Simulation summary

RPBE on r²SCAN+rVV10 geometries gives a shorted capacitor of wurtzite Al0.67Sc0.33N (0001) on Pt(111) and under Hf-ended HfN(111) (8 cation planes thick, ordered alloy with zigzag chains of the rarer cation, fcc Pt and rock-salt HfN strained to fit the film, abrupt single-domain model) (remark: not checked against measurements) an areal energy difference ΔE/A (polarised up minus polarised down) of 2.50 J/m^2.
PBEsol with a finer k-mesh on r²SCAN+rVV10 geometries predicts that a ferroelectric Pca2_1 ZrO2(001) film sandwiched between Ti-terminated TiN(111) electrodes under short-circuit conditions (8 cation planes thick, rock-salt TiN strained to fit the film, abrupt single-domain model, polarization counted from cubic fluorite, with 1/2 O added and 1/2 H added for each outermost cation at its top interface) (remark: not checked against measurements) has an areal energy difference ΔE/A (polarised up minus polarised down) of -0.29 J/m^2.
PBEsol with a finer k-mesh on r²SCAN+rVV10 geometries predicts that a ferroelectric Pca2_1 Hf0.5Zr0.5O2(001) film sandwiched between Ti-terminated TiN(111) electrodes under short-circuit conditions (8 cation planes thick, ordered alloy, rock-salt TiN strained to fit the film, abrupt single-domain model, polarization counted from cubic fluorite, with Zr in place of all the outermost cations at its top interface) (remark: not checked against measurements) has an areal energy difference ΔE/A (polarised up minus polarised down) of 0.10 J/m^2.
PBEsol with a finer k-mesh on r²SCAN+rVV10 geometries predicts that a zero-bias MIM junction of FE Hf0.5Zr0.5O2(001) (Pca2_1) with Mo(110) on both sides (8 cation planes thick, ordered alloy, bcc Mo strained to fit the film, abrupt single-domain model, polarization counted from cubic fluorite, with Zn in place of all the outermost cations and 1 O removed for each outermost cation at its top interface) (remark: not checked against measurements) has an areal energy difference ΔE/A (polarised up minus polarised down) of -0.69 J/m^2.
LDA on r²SCAN+rVV10 geometries predicts that a tetragonal P4mm PbZr0.5Ti0.5O3(001) slab between two Co-terminated CoAl(001) contacts held at the same potential (16 cation planes thick, ending in (Zr,Ti)O2 below and PbO above, ordered alloy, CsCl-type CoAl strained to fit the film, abrupt single-domain model) (remark: not checked against measurements; an energy is sensitive to spin) has an areal energy difference ΔE/A (polarised up minus polarised down) of 0.29 J/m^2.
r²SCAN+rVV10 gives a tetragonal PbZr0.5Ti0.5O3(001) thin film (space group P4mm) with aluminum (001) top and bottom electrodes shorted together (16 cation planes thick, ending in (Zr,Ti)O2 below and PbO above, ordered alloy, fcc Al strained to fit the film, abrupt single-domain model) (remark: not checked against measurements; an electrode reconstructed) an areal energy difference ΔE/A (polarised up minus polarised down) of -1.04 J/m^2.
LDA on r²SCAN+rVV10 geometries predicts that a shorted capacitor of polar (Pca21) Hf0.5Zr0.5O2 (111) between Pt(111) electrodes (6 cation planes thick, ordered alloy, fcc Pt strained to fit the film, abrupt single-domain model, polarization counted from cubic fluorite, with Si in place of all the outermost cations at its top interface) (remark: not checked against measurements; an electrode reconstructed; an energy is sensitive to the k-mesh) has an areal energy difference ΔE/A (polarised up minus polarised down) of 0.64 J/m^2.